Task: estimate the PBEsol result for neutral antisite Fe on the La sublattice (Fe_La) in La2FePdO6 (R-3) (30-atom cell) (remark: not the ground state).
Answer: density of states within about 0.4 eV of the Fermi level 0.438 states/eV per atom, spin polarisation near the Fermi level -56.21 %, net spin moment of the cell 13.08 μB and largest spin moment on one atom 3.683 μB

Task: estimate the PBEsol result for Ba3Ag3AuIn2 (Cm).
Answer: formation energy -0.39 eV/atom

Task: estimate the r²SCAN+D3(BJ)-ATM+SOC result for the SrLa5In4 (110) surface (P4/mmm) (11.0 Å film).
Answer: density of states within about 0.2 eV of the Fermi level 1.064 states/eV per atom

Task: estimate the evGW0@r²SCAN result for a neutral H vacancy in HgC4N2H4Br2 (C2/m) (26-atom cell).
Answer: calculated widest gap near the Fermi level 3.652 eV and calculated gap between filled and empty levels 3.652 eV